Relaxed structures from a DFT study of atomic N adsorbed on Al/Sc-terminated Al3Sc(111) precovered with 12.1 N per nm²

They can include metastable forms and reference structures, such as a clean host or a free molecule. Learned potentials proposed many of the starting structures, and made any amorphous part.

A slab (Al48N15Sc16), relaxed in rev-vdW-DF2 with the first 32 atoms held:
79
Lattice="11.5808 0 0 -5.7904 10.0292 0 0 0 22.5" pbc="T T F"
Sc 0 0 6
Al 2.895 0 6
Sc 5.79 0 6
Al 8.686 0 6
Al -1.448 2.507 6
Al 1.448 2.507 6
Al 4.343 2.507 6
Al 7.238 2.507 6
Sc -2.895 5.015 6
Al 0 5.015 6
Sc 2.895 5.015 6
Al 5.79 5.015 6
Al -4.343 7.522 6
Al -1.448 7.522 6
Al 1.448 7.522 6
Al 4.343 7.522 6
Al 1.448 0.836 8.364
Al 4.343 0.836 8.364
Al 7.238 0.836 8.364
Al 10.133 0.836 8.364
Sc 0 3.343 8.364
Al 2.895 3.343 8.364
Sc 5.79 3.343 8.364
Al 8.686 3.343 8.364
Al -1.448 5.85 8.364
Al 1.448 5.85 8.364
Al 4.343 5.85 8.364
Al 7.238 5.85 8.364
Sc -2.895 8.358 8.364
Al 0 8.358 8.364
Sc 2.895 8.358 8.364
Al 5.79 8.358 8.364
Al -1.444 4.148 10.634
Al -2.946 6.694 10.644
Al -4.307 9.182 10.604
Sc 2.901 1.663 10.722
Al 5.756 1.653 10.705
Sc 8.668 1.718 10.697
Al -1.508 9.206 10.708
Al 0.069 1.651 10.83
Al 1.472 4.216 10.766
Al 4.253 4.197 10.824
Al 7.149 4.179 10.838
Al 2.829 6.67 10.81
Sc -0.109 6.641 10.913
Sc 5.789 6.7 10.945
Al 1.324 9.204 10.926
Al 4.337 9.225 10.856
N 7.076 4.147 12.796
N 4.34 9.126 12.847
N 0.406 1.775 12.876
N 1.297 9.158 12.904
N 8.791 1.73 12.982
Al -1.233 2.668 13.007
Sc -2.727 5.116 13.034
Sc -5.335 9.752 13.144
N -0.254 6.571 13.246
Al 2.843 10.005 13.224
Al 7.129 2.409 13.253
Al 0.2 4.786 13.265
N 5.818 6.701 13.258
Al 1.405 7.388 13.342
Al 5.495 4.888 13.362
Al 4.14 7.39 13.357
Sc 5.314 0.041 13.462
Al 1.68 2.527 13.991
N 6.032 1.651 14.416
Al -1.478 7.291 14.426
Al 7.152 7.272 14.395
N 2.772 7.003 14.464
N 1.323 4.184 14.551
N -2.951 6.291 14.612
N 3.021 1.55 14.696
Al 4.542 2.542 14.8
N 4.51 4.333 14.782
N -4.51 9.014 14.828
N -1.341 8.975 14.93
Al -2.922 9.809 15.075
Sc 2.815 5.229 15.349

A slab (Al48N15Sc16), relaxed in rev-vdW-DF2 with the first 32 atoms held:
79
Lattice="11.5808 0 0 -5.7904 10.0292 0 0 0 22.5" pbc="T T F"
Sc 0 0 6
Al 2.895 0 6
Sc 5.79 0 6
Al 8.686 0 6
Al -1.448 2.507 6
Al 1.448 2.507 6
Al 4.343 2.507 6
Al 7.238 2.507 6
Sc -2.895 5.015 6
Al 0 5.015 6
Sc 2.895 5.015 6
Al 5.79 5.015 6
Al -4.343 7.522 6
Al -1.448 7.522 6
Al 1.448 7.522 6
Al 4.343 7.522 6
Al 1.448 0.836 8.364
Al 4.343 0.836 8.364
Al 7.238 0.836 8.364
Al 10.133 0.836 8.364
Sc 0 3.343 8.364
Al 2.895 3.343 8.364
Sc 5.79 3.343 8.364
Al 8.686 3.343 8.364
Al -1.448 5.85 8.364
Al 1.448 5.85 8.364
Al 4.343 5.85 8.364
Al 7.238 5.85 8.364
Sc -2.895 8.358 8.364
Al 0 8.358 8.364
Sc 2.895 8.358 8.364
Al 5.79 8.358 8.364
Al 4.298 9.198 10.632
Al 5.81 1.635 10.65
Sc 8.684 1.653 10.724
Al -1.465 4.178 10.682
Sc -0.049 6.645 10.732
Al -2.906 6.694 10.683
Al -4.282 9.229 10.661
Al -1.48 9.155 10.677
Al 0.079 1.726 10.8
Al 1.526 4.218 10.839
Al 4.352 4.262 10.776
Al 2.853 6.644 10.785
Sc 5.775 6.796 10.91
Al 1.346 9.142 10.868
Al 7.223 4.225 10.958
Sc 2.994 1.659 11.075
N 0.236 1.827 12.766
N 1.305 8.901 12.838
N 8.752 1.539 12.887
N 7.205 4.21 12.893
Sc 5.789 9.832 13.02
Al -1.368 2.619 13.111
Al 2.925 9.765 13.096
N 5.769 6.926 13.199
Sc 5.444 0.057 13.319
Al 5.629 5.069 13.29
Al 4.013 7.458 13.25
N 3.14 1.684 13.45
Al 1.666 2.835 13.412
Sc -2.66 5.299 13.377
Al 7.401 2.54 13.577
Al 1.269 7.27 13.71
Al 4.553 2.609 14.208
N -0.283 6.498 14.235
Al 2.742 0.101 14.348
N 6.065 1.677 14.325
N -1.652 3.847 14.364
Al 7.033 7.599 14.354
N 2.83 6.9 14.501
N 4.575 4.351 14.565
N -4.651 9.38 14.56
Al -0.128 4.735 14.658
N -1.524 9.3 14.748
N 1.479 3.97 14.813
N -3.17 6.608 14.822
Al -1.643 7.544 14.829
Sc 2.994 5.152 15.404

A slab (Al48N15Sc16), relaxed in rev-vdW-DF2 with the first 32 atoms held:
79
Lattice="11.5808 0 0 -5.7904 10.0292 0 0 0 22.5" pbc="T T F"
Sc 0 0 6
Al 2.895 0 6
Sc 5.79 0 6
Al 8.686 0 6
Al -1.448 2.507 6
Al 1.448 2.507 6
Al 4.343 2.507 6
Al 7.238 2.507 6
Sc -2.895 5.015 6
Al 0 5.015 6
Sc 2.895 5.015 6
Al 5.79 5.015 6
Al -4.343 7.522 6
Al -1.448 7.522 6
Al 1.448 7.522 6
Al 4.343 7.522 6
Al 1.448 0.836 8.364
Al 4.343 0.836 8.364
Al 7.238 0.836 8.364
Al 10.133 0.836 8.364
Sc 0 3.343 8.364
Al 2.895 3.343 8.364
Sc 5.79 3.343 8.364
Al 8.686 3.343 8.364
Al -1.448 5.85 8.364
Al 1.448 5.85 8.364
Al 4.343 5.85 8.364
Al 7.238 5.85 8.364
Sc -2.895 8.358 8.364
Al 0 8.358 8.364
Sc 2.895 8.358 8.364
Al 5.79 8.358 8.364
Al -1.437 4.148 10.629
Sc 2.956 1.657 10.737
Al 5.795 1.668 10.683
Sc 8.695 1.693 10.725
Al -2.966 6.733 10.665
Al -4.297 9.205 10.671
Al -1.452 9.195 10.681
Al 4.354 9.241 10.655
Al 1.499 4.172 10.786
Al 4.268 4.24 10.819
Al 7.144 4.233 10.801
Al 2.813 6.661 10.798
Al 0.095 1.618 10.887
Sc -0.092 6.629 10.904
Al 1.415 9.168 10.952
Sc 5.747 6.791 11.064
N 6.974 4.32 12.769
N 0.302 1.701 12.854
N 8.756 1.812 12.89
N 1.431 9.165 12.89
Sc -2.733 5.122 13.021
Al 7.091 2.535 13.116
Al -1.247 2.68 13.112
Al 0.211 4.777 13.25
N -0.206 6.563 13.193
Al 1.474 7.369 13.284
Sc 5.906 9.705 13.323
Sc 5.422 0.075 13.376
Al 5.388 5.056 13.411
N 5.65 6.906 13.456
Al 8.573 0.136 13.569
Al 1.74 2.49 13.704
N 3.189 1.53 14.211
Al 4.138 7.663 14.21
N 4.192 9.439 14.329
N 6.167 1.675 14.367
Al -1.419 7.317 14.352
Al 7.219 7.348 14.356
N 1.282 4.026 14.5
Al 4.633 2.55 14.647
N -2.908 6.336 14.562
N 2.617 6.813 14.564
N 4.492 4.323 14.804
N -1.251 9.007 14.818
N -4.404 9.084 14.753
Al -2.824 9.861 14.82
Sc 2.714 5.044 15.402

A slab (Al48N14Sc16), relaxed in rev-vdW-DF2 with the first 32 atoms held:
78
Lattice="11.5808 0 0 -5.7904 10.0292 0 0 0 22.5" pbc="T T F"
Sc 0 0 6
Al 2.895 0 6
Sc 5.79 0 6
Al 8.686 0 6
Al -1.448 2.507 6
Al 1.448 2.507 6
Al 4.343 2.507 6
Al 7.238 2.507 6
Sc -2.895 5.015 6
Al 0 5.015 6
Sc 2.895 5.015 6
Al 5.79 5.015 6
Al -4.343 7.522 6
Al -1.448 7.522 6
Al 1.448 7.522 6
Al 4.343 7.522 6
Al 1.448 0.836 8.364
Al 4.343 0.836 8.364
Al 7.238 0.836 8.364
Al 10.133 0.836 8.364
Sc 0 3.343 8.364
Al 2.895 3.343 8.364
Sc 5.79 3.343 8.364
Al 8.686 3.343 8.364
Al -1.448 5.85 8.364
Al 1.448 5.85 8.364
Al 4.343 5.85 8.364
Al 7.238 5.85 8.364
Sc -2.895 8.358 8.364
Al 0 8.358 8.364
Sc 2.895 8.358 8.364
Al 5.79 8.358 8.364
Al -1.451 4.145 10.645
Al -2.944 6.703 10.644
Al -4.301 9.19 10.617
Sc 2.919 1.663 10.66
Al 5.769 1.668 10.705
Sc 8.649 1.723 10.707
Al -1.499 9.195 10.699
Al 0.041 1.668 10.805
Al 1.494 4.183 10.813
Al 4.287 4.199 10.834
Al 2.808 6.66 10.821
Al 7.188 4.213 10.864
Sc -0.108 6.62 10.886
Sc 5.777 6.719 10.923
Al 1.305 9.191 10.95
Al 4.295 9.212 10.86
N 0.331 1.789 12.791
N 7.14 4.211 12.829
N 4.277 9.119 12.861
N 8.783 1.756 13.004
N 1.273 9.172 12.953
Al -1.247 2.704 13.073
Sc -2.668 5.208 13.085
Sc -5.414 9.799 13.137
Al 8.601 0.005 13.235
Al 7.137 2.47 13.268
Al 0.247 4.778 13.264
Al 5.535 4.951 13.31
N -0.295 6.562 13.329
N 5.818 6.765 13.263
Al 1.363 7.386 13.296
Al 4.106 7.37 13.33
Sc 5.305 0.119 13.395
Al 1.867 2.691 13.362
N 5.985 1.732 14.392
N 2.718 6.89 14.41
Al -1.52 7.422 14.434
Al 7.13 7.371 14.408
N 2.875 1.786 14.634
N -2.973 6.397 14.642
Al 4.489 2.612 14.738
N 4.443 4.407 14.671
N -4.562 9.117 14.821
N -1.449 9.141 14.845
Al -3.019 10.011 14.989
Sc 2.697 5.107 15.159
